Tl2SbCl6 [Fm-3m] by r2SCAN+rVV10 => states at Fermi level with spin-orbit coupling 0.41 per eV per atom
Sn<sub>2</sub>AuNiLa [P4/nmm, tetragonal] by r2SCAN => unscreened plasma energy of free electrons 4.72 eV, least unscreened plasma energy over polarisations 3.98 eV, lowest plasmon 12.92 eV, sunlight absorbed by an opaque piece 44 %, daylight through a 10 nm film 29 %, width of hyperbolic range 0.00 eV
γ-boron by r2SCAN => formation energy 0.03 eV per atom [lab value: B (amorphous): formation enthalpy = 0.9 kcal/mol (298.15 K, relative to beta crystalline boron)]
Pb4Sn2Ta2O13 [Imm2] by r2SCAN => electrons per atom (filled shells, Sn 5p) 0.9, band centre from the valence band top (filled shells, Sn 5p) -3.94 eV, electrons per atom (filled shells, Ta 5d) 2.3, band centre from the valence band top (filled shells, Ta 5d) -3.83 eV, electrons per atom (filled shells, O 2p) 5.0, band centre from the valence band top (filled shells, O 2p) -2.38 eV